Crystal	Symmetry	Case	Functional	Density of states within about 0.2 eV of the Fermi level [states/eV per atom]
scandium cobalt silicide Sc2CoSi2	P4/mbm, #127	-	r²SCAN+rVV10	0.687
PtPd5 intermetallic	C2/m, #12	(010) facet, t_film = 8.2 Å	optB86b-vdW	2.283